Computed values

AlN, nanosheet by r2SCAN meta-GGA => electron affinity 2.11 eV
H<sub>2</sub>CdO<sub>2</sub>, nanosheet by DFT (PBE) => electron affinity 2.00 eV
PbGe3Se4, sheet by DFT (PBE) (remark: doubtful) => electron affinity 3.62 eV
monoclinic ordered Hf<sub>0.5</sub>Ti<sub>0.5</sub>O<sub>2</sub> (#12), (100) surface, d<sub>slab</sub> = 18.3 Å by r2SCAN+D3(BJ)-ATM => electron affinity 3.40 eV
wurtzite CdTe, (11-20) surface, d<sub>slab</sub> = 9.4 Å by DFT (PBEsol) => electron affinity 3.95 eV [experiment: CdTe (zinc blende, F-43m): electron affinity = 4.28 eV (300 K)]
AlB2P2As (P3m1), (11-20) surface, 8.7 Å film by PBE+D3(BJ) => electron affinity 4.61 eV
rock-salt ScN, (001) surface, d<sub>slab</sub> = 9.0 Å by DFT (PBE) => electron affinity 3.44 eV
rock-salt AgCl (#225), (001) surface, d<sub>slab</sub> = 14.0 Å by r2SCAN meta-GGA => electron affinity 4.20 eV [experiment: AgCl (Fm-3m): electron affinity = 3 eV]